DFT results

With HSEsol, we obtain for SrSbAsO6 (space group P312, no. 149) an energy at which optical absorption first reaches 10 per micrometre of 5.842 eV, an optical reflectivity at a wavelength of 589 nm of 8.007 %, a refractive index at a wavelength of 589 nm of 1.789, a k at 589 nm of 0.000, a refractive index at a wavelength of 193 nm of 2.146 and a k at 193 nm of 0.322. Calculations on YSbCu2Te4 (space group P2/m, no. 10) with HSE06 yield an energy at which optical absorption first reaches 10 per micrometre of 2.128 eV, an optical reflectivity at a wavelength of 589 nm of 45.04 %, a refractive index at a wavelength of 589 nm of 5.050, a k at 589 nm of 0.393, a refractive index at a wavelength of 193 nm of 1.450 and a k at 193 nm of 1.954. In the lab, Mg2SiO4 (beta, Imma) at ambient pressure shows a refractive index of 1.702 (mean index of birefringent phase). With HSE06, we obtain for modified spinel Mg2SiO4 (pressure: 5 GPa) an energy at which optical absorption first reaches 10 per micrometre of 8.319 eV, an optical reflectivity at a wavelength of 589 nm of 5.745 %, a refractive index at a wavelength of 589 nm of 1.631, a k at 589 nm of 0.000, a refractive index at a wavelength of 193 nm of 1.773 and a k at 193 nm of 0.000. Calculations on Al4B2N2As3P (space group P1) (at 5 GPa) with HSE06 yield an energy at which optical absorption first reaches 10 per micrometre of 3.221 eV, an optical reflectivity at a wavelength of 589 nm of 25.24 %, a refractive index at a wavelength of 589 nm of 3.018, a k at 589 nm of 0.042, a refractive index at a wavelength of 193 nm of 2.923 and a k at 193 nm of 2.551. Experiment gives HgTe (F-43m) a refractive index of 3.7. Calculations on cinnabar-type HgTe with HSE06 yield an energy at which optical absorption first reaches 10 per micrometre of 2.380 eV, an optical reflectivity at a wavelength of 589 nm of 35.46 %, a refractive index at a wavelength of 589 nm of 3.939, a k at 589 nm of 0.143, a refractive index at a wavelength of 193 nm of 1.073 and a k at 193 nm of 1.660. Calculations on BaZrO3 (space group I4/mcm, no. 140) with HSE06 yield an energy at which optical absorption first reaches 10 per micrometre of 5.414 eV, an optical reflectivity at a wavelength of 589 nm of 13.23 %, a refractive index at a wavelength of 589 nm of 2.143, a k at 589 nm of 0.000, a refractive index at a wavelength of 193 nm of 2.772 and a k at 193 nm of 0.583. Calculations on AuGa2PSe2 (space group I-4m2, no. 119) (in the unit cell of AgGa2PSe2) with HSE06 yield an energy at which optical absorption first reaches 10 per micrometre of 1.846 eV, an optical reflectivity at a wavelength of 589 nm of 29.53 %, a refractive index at a wavelength of 589 nm of 3.214, a k at 589 nm of 0.697, a refractive index at a wavelength of 193 nm of 2.393 and a k at 193 nm of 1.932. Calculations on As2TeO6 (space group Aea2, no. 41) with r2SCAN yield an energy at which optical absorption first reaches 10 per micrometre of 3.618 eV, an optical reflectivity at a wavelength of 589 nm of 13.41 %, a refractive index at a wavelength of 589 nm of 2.152, a k at 589 nm of 0.078, a refractive index at a wavelength of 193 nm of 2.132 and a k at 193 nm of 0.848. With rev-vdW-DF2, we obtain for W3Se3S2Te (space group Cm) (+6.75% shear strain between [100] and [010]) an energy at which optical absorption first reaches 10 per micrometre of 1.692 eV, an optical reflectivity at a wavelength of 589 nm of 44.46 %, a refractive index at a wavelength of 589 nm of 4.783, a k at 589 nm of 1.002, a refractive index at a wavelength of 193 nm of 1.806 and a k at 193 nm of 2.382. With HSE06, we obtain for wurtzite-stannite Cu2ZnSiS4 (+1.5% [001] uniaxial strain, lateral dimensions fixed) an energy at which optical absorption first reaches 10 per micrometre of 4.152 eV, an optical reflectivity at a wavelength of 589 nm of 18.02 %, a refractive index at a wavelength of 589 nm of 2.475, a k at 589 nm of 0.000, a refractive index at a wavelength of 193 nm of 2.616 and a k at 193 nm of 1.331. With r2SCAN, we obtain for ordered CsZnSb0.5P0.5 (space group P-6m2, no. 187) an energy at which optical absorption first reaches 10 per micrometre of 1.710 eV, an optical reflectivity at a wavelength of 589 nm of 30.35 %, a refractive index at a wavelength of 589 nm of 3.148, a k at 589 nm of 0.935, a refractive index at a wavelength of 193 nm of 1.277 and a k at 193 nm of 1.694. Calculations on Na3CrH6 (space group C2/m, no. 12) ((001) in-plane biaxial strain of -1.5%, no out-of-plane cell relaxation) with HSE06 yield an energy at which optical absorption first reaches 10 per micrometre of 5.353 eV, an optical reflectivity at a wavelength of 589 nm of 8.019 %, a refractive index at a wavelength of 589 nm of 1.790, a k at 589 nm of 0.000, a refractive index at a wavelength of 193 nm of 2.086 and a k at 193 nm of 1.217. With mBJ, we obtain for Hf2ZrSiO8 (space group P-42m) an energy at which optical absorption first reaches 10 per micrometre of 6.296 eV, an optical reflectivity at a wavelength of 589 nm of 11.00 %, a refractive index at a wavelength of 589 nm of 1.993, a k at 589 nm of 0.000, a refractive index at a wavelength of 193 nm of 2.646 and a k at 193 nm of 0.254. Calculations on BaInCuS3 (space group Cmcm, no. 63) with HSE06 yield an energy at which optical absorption first reaches 10 per micrometre of 2.630 eV, an optical reflectivity at a wavelength of 589 nm of 22.39 %, a refractive index at a wavelength of 589 nm of 2.779, a k at 589 nm of 0.205, a refractive index at a wavelength of 193 nm of 2.759 and a k at 193 nm of 1.622. With SCAN0, we obtain for Ba2OTe (space group P4/nmm, no. 129) ((001) in-plane biaxial strain of -3%, no out-of-plane cell relaxation) an energy at which optical absorption first reaches 10 per micrometre of 4.406 eV, an optical reflectivity at a wavelength of 589 nm of 13.97 %, a refractive index at a wavelength of 589 nm of 2.194, a k at 589 nm of 0.000, a refractive index at a wavelength of 193 nm of 2.604 and a k at 193 nm of 1.196. Calculations on Cs5AuO2Te (space group P4/mmm, no. 123) (+0.75% uniaxial strain parallel to [001]) with r2SCAN yield an energy at which optical absorption first reaches 10 per micrometre of 2.724 eV, an optical reflectivity at a wavelength of 589 nm of 12.78 %, a refractive index at a wavelength of 589 nm of 2.113, a k at 589 nm of 0.022, a refractive index at a wavelength of 193 nm of 1.440 and a k at 193 nm of 0.933. Calculations on Sc2In2P3F3 (space group C2) with r2SCAN yield an energy at which optical absorption first reaches 10 per micrometre of 1.807 eV, an optical reflectivity at a wavelength of 589 nm of 33.31 %, a refractive index at a wavelength of 589 nm of 3.518, a k at 589 nm of 0.830, a refractive index at a wavelength of 193 nm of 1.386 and a k at 193 nm of 1.482. Calculations on CdPbHg6Se8 (space group Pm) with r2SCAN yield an energy at which optical absorption first reaches 10 per micrometre of 1.706 eV, an optical reflectivity at a wavelength of 589 nm of 29.27 %, a refractive index at a wavelength of 589 nm of 3.108, a k at 589 nm of 0.837, a refractive index at a wavelength of 193 nm of 2.048 and a k at 193 nm of 1.686. With revPBE0, we obtain for MgPb3S3Se (space group R3m, no. 160) (+4.5% (0001) biaxial strain) an energy at which optical absorption first reaches 10 per micrometre of 2.905 eV, an optical reflectivity at a wavelength of 589 nm of 30.85 %, a refractive index at a wavelength of 589 nm of 3.498, a k at 589 nm of 0.065, a refractive index at a wavelength of 193 nm of 1.127 and a k at 193 nm of 2.056. With PBEsol, we obtain for In3Al3Sb2As4 (space group P3m1, no. 156) an energy at which optical absorption first reaches 10 per micrometre of 1.759 eV, an optical reflectivity at a wavelength of 589 nm of 42.58 %, a refractive index at a wavelength of 589 nm of 4.357, a k at 589 nm of 1.287, a refractive index at a wavelength of 193 nm of 0.892 and a k at 193 nm of 2.301. Calculations on stillwellite-type PbBPO5 (+1.2% (10-10) biaxial strain) with B3PW91 yield an energy at which optical absorption first reaches 10 per micrometre of 6.656 eV, an optical reflectivity at a wavelength of 589 nm of 8.041 %, a refractive index at a wavelength of 589 nm of 1.792, a k at 589 nm of 0.000, a refractive index at a wavelength of 193 nm of 2.270 and a k at 193 nm of 0.019. With r2SCAN, we obtain for Cd4ZnO5 (space group R3m) (at 4 GPa) an energy at which optical absorption first reaches 10 per micrometre of 1.861 eV, an optical reflectivity at a wavelength of 589 nm of 13.63 %, a refractive index at a wavelength of 589 nm of 1.998, a k at 589 nm of 0.515, a refractive index at a wavelength of 193 nm of 1.834 and a k at 193 nm of 0.564. With r²SCAN+rVV10, we obtain for ordered GeSe0.5Te0.5 (space group Cm, no. 8) an energy at which optical absorption first reaches 10 per micrometre of 1.406 eV, an optical reflectivity at a wavelength of 589 nm of 49.94 %, a refractive index at a wavelength of 589 nm of 5.232, a k at 589 nm of 1.722, a refractive index at a wavelength of 193 nm of 0.956 and a k at 193 nm of 2.179. With r2SCAN, we obtain for Ca5BiPO2 (space group Cm, no. 8) an energy at which optical absorption first reaches 10 per micrometre of 2.381 eV, an optical reflectivity at a wavelength of 589 nm of 27.30 %, a refractive index at a wavelength of 589 nm of 3.175, a k at 589 nm of 0.197, a refractive index at a wavelength of 193 nm of 1.425 and a k at 193 nm of 1.553. Calculations on ordered Sn0.75Ge0.25Te (space group P2/c, no. 13) (+3% [001] uniaxial strain, lateral dimensions fixed) with r2SCAN yield an energy at which optical absorption first reaches 10 per micrometre of 0.869 eV, an optical reflectivity at a wavelength of 589 nm of 68.11 %, a refractive index at a wavelength of 589 nm of 3.615, a k at 589 nm of 4.903, a refractive index at a wavelength of 193 nm of 1.300 and a k at 193 nm of 1.637. With HSEsol, we obtain for LiO2I (space group C2/c, no. 15) an energy at which optical absorption first reaches 10 per micrometre of 2.631 eV, an optical reflectivity at a wavelength of 589 nm of 25.96 %, a refractive index at a wavelength of 589 nm of 3.074, a k at 589 nm of 0.091, a refractive index at a wavelength of 193 nm of 1.712 and a k at 193 nm of 1.428. Calculations on KVBr6 (space group F-43m, no. 216) with evGW@r²SCAN yield an energy at which optical absorption first reaches 10 per micrometre of 3.422 eV, an optical reflectivity at a wavelength of 589 nm of 15.57 %, a refractive index at a wavelength of 589 nm of 2.304, a k at 589 nm of 0.000, a refractive index at a wavelength of 193 nm of 0.912 and a k at 193 nm of 0.726. With HSE06, we obtain for AgAlGeS4 (space group I-4, no. 82) (-2% uniaxial strain parallel to [001]) an energy at which optical absorption first reaches 10 per micrometre of 3.609 eV, an optical reflectivity at a wavelength of 589 nm of 18.89 %, a refractive index at a wavelength of 589 nm of 2.538, a k at 589 nm of 0.000, a refractive index at a wavelength of 193 nm of 2.848 and a k at 193 nm of 1.847. Calculations on K2CaPbI6 (space group Fm-3m) (on the lattice of K2CaPbBr6) with r2SCAN yield an energy at which optical absorption first reaches 10 per micrometre of 3.812 eV, an optical reflectivity at a wavelength of 589 nm of 14.47 %, a refractive index at a wavelength of 589 nm of 2.228, a k at 589 nm of 0.000, a refractive index at a wavelength of 193 nm of 1.971 and a k at 193 nm of 1.365. Calculations on InGa4AlSb6 (space group Pmm2, no. 25) with HSEsol yield an energy at which optical absorption first reaches 10 per micrometre of 1.775 eV, an optical reflectivity at a wavelength of 589 nm of 41.04 %, a refractive index at a wavelength of 589 nm of 4.383, a k at 589 nm of 0.873, a refractive index at a wavelength of 193 nm of 0.943 and a k at 193 nm of 2.468. Calculations on K2H4CoTe2O10 (space group P-1, no. 2) with HSE12s yield an energy at which optical absorption first reaches 10 per micrometre of 2.672 eV, an optical reflectivity at a wavelength of 589 nm of 19.52 %, a refractive index at a wavelength of 589 nm of 2.583, a k at 589 nm of 0.000, a refractive index at a wavelength of 193 nm of 1.681 and a k at 193 nm of 0.593. Calculations on Ga7P2As3Sb2 (space group Cm) (at 2 GPa) with r2SCAN yield an energy at which optical absorption first reaches 10 per micrometre of 2.188 eV, an optical reflectivity at a wavelength of 589 nm of 37.67 %, a refractive index at a wavelength of 589 nm of 4.142, a k at 589 nm of 0.375, a refractive index at a wavelength of 193 nm of 1.246 and a k at 193 nm of 2.715.